Computed values

* TaTiNbW4Cr [R-3m], R-3m order with 100% unlike pairs: hybrid DFT (HSE06) (remark: doubtful: it includes the strain energy of another functional's geometry) energy relative to the R3m ordering -0.324 meV/atom